Computed values

1. orthorhombic ordered Cd$_{0.5}$Hg$_{0.5}$Te (space group Pmc2$_{1}$), +1.2% uniaxial strain along [100]: r²SCAN distance from cadmium to the furthest atom in its first coordination sphere 2.847 Å, mean lateral strain ε$_{lat}$ -0.406 %
2. monoclinic Cd$_{6}$ZnSTe$_{6}$ (space group Cm), -0.5% biaxial strain in the (100) plane: PBEsol distance from cadmium to the furthest atom in its first coordination sphere 2.819 Å, out-of-plane strain ε$_{⊥}$ for the (100) orientation 0.437 %
3. monoclinic ordered Cd$_{0.5}$Zn$_{0.5}$WO$_{4}$ (space group P2), +3% uniaxial strain along [010]: PBEsol distance from cadmium to the furthest atom in its first coordination sphere 2.376 Å, mean lateral strain ε$_{lat}$ -0.830 %
4. monoclinic CdPTe$_{3}$ (space group C2/m), -0.75% uniaxial strain along [100]: PBE+D3(BJ) distance from cadmium to the furthest atom in its first coordination sphere 3.014 Å
5. monoclinic ordered Cd$_{0.5}$Zn$_{0.5}$S (space group Pm), +0.75% biaxial strain in the (001) plane: PBEsol distance from cadmium to the furthest atom in its first coordination sphere 2.537 Å, out-of-plane strain ε$_{⊥}$ for the (001) orientation -0.586 %
6. monoclinic Mg$_{2}$CdO$_{3}$ (space group C2/m), +1.5% biaxial strain in the (100) plane: PBEsol distance from cadmium to the furthest atom in its first coordination sphere 2.366 Å, out-of-plane strain ε$_{⊥}$ for the (100) orientation -1.215 %
7. MgCd2ZnO4 (space group Pm), +0.8% biaxial strain in the (100) plane: PBEsol distance from cadmium to the furthest atom in its first coordination sphere 2.257 Å, out-of-plane strain ε$_{⊥}$ for the (100) orientation -1.595 %
8. thortveitite-type Cd$_{2}$As$_{2}$O$_{7}$, -1.2% uniaxial strain along [001]: PBEsol distance from cadmium to the furthest atom in its first coordination sphere 2.342 Å, mean lateral strain ε$_{lat}$ 0.491 %
9. monoclinic ordered CdAl$_{1.5}$Ga$_{0.5}$S$_{4}$ (space group C2), +4.5% biaxial strain in the (010) plane: r²SCAN distance from cadmium to the furthest atom in its first coordination sphere 2.594 Å, out-of-plane strain ε$_{⊥}$ for the (010) orientation -5.958 %
10. orthorhombic Li$_{2}$CdSiO$_{4}$ (space group C222$_{1}$): PBE distance from cadmium to the furthest atom in its first coordination sphere 2.234 Å
11. monoclinic Cd$_{3}$S$_{2}$Se (space group P2/m), -1.6% biaxial strain in the (001) plane: PBEsol distance from cadmium to the furthest atom in its first coordination sphere 2.782 Å, out-of-plane strain ε$_{⊥}$ for the (001) orientation 1.545 %
12. CdMnSe2 (space group Cm), +2.25% uniaxial strain along [001]: PBEsol distance from cadmium to the furthest atom in its first coordination sphere 2.647 Å, mean lateral strain ε$_{lat}$ -0.831 %
13. CaCdZn (space group Ima2), +1.5% biaxial strain in the (001) plane: PBE distance from cadmium to the furthest atom in its first coordination sphere 3.530 Å, out-of-plane strain ε$_{⊥}$ for the (001) orientation -1.184 %
14. monoclinic NaLaZn$_{2}$Cd$_{2}$P$_{4}$ (space group Pm), +3% uniaxial strain along [010]: PBEsol distance from cadmium to the furthest atom in its first coordination sphere 2.629 Å, mean lateral strain ε$_{lat}$ -0.811 %
15. orthorhombic Ag$_{2}$Cd (space group Immm): PBE distance from cadmium to the furthest atom in its first coordination sphere 3.048 Å
16. monoclinic ordered Mg$_{0.5}$Cd$_{0.5}$SnO$_{2}$ (space group Pm), at 12 GPa: PBE+D3(BJ) distance from cadmium to the furthest atom in its first coordination sphere 2.359 Å, volume change -15.69 %